Computed values

formula & system & method & remark & ¹H Fermi contact hyperfine coupling [MHz] & weakest principal hyperfine coupling to the hydrogen-1 nucleus [MHz] & intermediate-magnitude principal value of the ¹H hyperfine tensor [MHz] & principal hyperfine parameter A$_{ii}$ of ¹H (largest in magnitude) [MHz] \\
\hline
InGaZnO$_4$ in a low-density amorphous state at 5.53 g/cm³ & H atom (neighbours Ga at 1.66 Å (which has 3 O), Zn at 1.83 Å (3 O); nearest O at 2.65 and 2.75 Å) at an O vacancy holding one H (charge 0; as H on metal; the missing O was bonded to 1 In, 1 Ga and 1 Zn; nearest metals Ga at 1.7 Å, Zn at 2.2 Å, In at 2.6 Å, Zn at 3.1 Å and Zn at 3.5 Å) & HSE06 on r²SCAN geometries & not checked against measurements; a learned potential made the glass; this form is never the stable one in HSE06 & 18.3 & 15.6 & 15.9 & 23.5 \\